DFT results

- YZnPO(11$\bar{2}$0) slab (space group R$\bar{3}$m), slab thickness = 5.8 Å: PBE (remark: doubtful: it includes the strain energy of another functional's geometry) surface energy γ 1.05 J/m²
- ordered Si$_{2.5}$Ge$_{1.5}$C(010) slab (space group Cm), slab thickness = 5.3 Å: r²SCAN (remark: doubtful: it includes the strain energy of another functional's geometry) surface energy γ 1.13 J/m²
- PbGeO$_4$ (space group Pmn2$_1$), neutral Ge vacancy defect ($\mathrm{Vac_{Ge}}$), 24-atom cell, chemical potentials of the pure elements: PBE (remark: doubtful: it includes the strain energy of another functional's geometry) ΔE$_f$ 9.82 eV
- Si (space group C2/m), (001) surface, 11.1 Å film, hydrogen-capped: PBE calculated minimum vertical band gap 1.319 eV [expt.: bulk Si (Fd-3m): smallest direct gap 3.37 eV (0 K, at Gamma point)]
- hexagonal GeSb$_4$Te$_7$, Mn-on-Sb substitution ($\mathrm{Mn_{Sb}}$) (site 2 of 2), 1 of 12 replaced: rev-vdW-DF2 (remark: doubtful: the moment doesn't fit the electron count, so bands are partly filled on this k-mesh) net μ$_{spin}$ per cell 4.123 Bohr magnetons, largest local spin magnetic moment μ$_{spin}$ 3.864 Bohr magnetons
- CaZn$_2$P$_2$(11$\bar{2}$0) slab (space group P$\bar{3}$m1), slab thickness = 6.0 Å: WC calculated band gap 0.79 eV
- InGaAlN3 (space group P3m1), neutral Ga-on-Al antisite (site 2 of 2), 36-atom cell, from the pure elements: PBEsol ΔE$_f$ 1.67 eV
- Mg$_3$F$_2$Br$_4$(100) slab (space group I4/mmm), slab thickness = 15.4 Å: PBEsol electron affinity 3.89 eV
- BiSbSTe2 (space group R3m), sheet, 1 layer: LDA+SOC electron affinity 4.87 eV
- BiSbSeTe$_2$, neutral Sb vacancy defect ($\mathrm{Vac_{Sb}}$) in a sheet, 20-atom host supercell: PBE (remark: doubtful: the cell, or its vacuum, may be too small for this result) vertical distance between the top and bottom atoms 7.540 angstrom, mean outward NN displacement Δr around the defect 0.289 angstrom, greatest distance moved by any host atom 0.870 angstrom
- Bi$_2$InSbS$_2$Te$_4$, neutral Bi-on-S antisite defect ($\mathrm{Bi_{S}}$) (next to 3 Bi, 2 In and 1 Sb) in a sheet, 20-atom host supercell: PBEsol0 (remark: doubtful) calculated max. energy gap near E$_F$ 0.415 eV, net μ$_{spin}$ per cell 0.500 Bohr magnetons, largest local spin magnetic moment μ$_{spin}$ 0.076 Bohr magnetons
- Fe$_2$PtNi(110) slab (space group Pmmm), slab thickness = 8.5 Å: PBEsol DOS within ~0.2 eV of E$_F$ 0.882 states/eV per atom, spin polarization ratio near the Fermi energy -57.79 %, largest local spin magnetic moment μ$_{spin}$ 2.861 Bohr magnetons